Computed values

When unstrained Mn0.5Cd0.5S (alloy) is measured, the optical gap is 2.24 eV (powder, direct-gap plot, (αhν)^2, diffuse reflectance Tauc plot). Within PBEsol+DMFT, MnCdS2 (P-4m2, tetragonal) (in the MnCoS2 lattice) is found to have a calculated electronic band gap of 1.12 eV.

As measured, ZnS (phase not stated) at ambient pressure has a density of 4.09 g/cm³ (300 K). Within HSE06, ZnS (P3m1, trigonal) (under an applied pressure of 6 GPa) is found to have an a of 3.749 angstrom, a c lattice constant of 67.36 angstrom, a volumetric mass density of 4.342 g/cm^3, a ⟨dNN⟩ of 2.296 angstrom, a d_min(S–first shell) of 2.295 angstrom and a longest S–neighbour distance in the first coordination sphere of 2.299 angstrom.

CH6N3O4Re (P-1) (at 4 GPa) was studied in r²SCAN+D3(BJ), where its median energy of optical excitations equals 8.151 eV.

double perovskite Ba2CdWO6 was studied in SevenNet-l3i5 (machine-learned potential), where its longitudinal acoustic velocity (polycrystalline average) equals 5.004 km s⁻¹, its transverse sound velocity vt of the polycrystalline aggregate equals 2.578 km s⁻¹ and its Debye temperature from elastic wave velocities equals 345.9 K.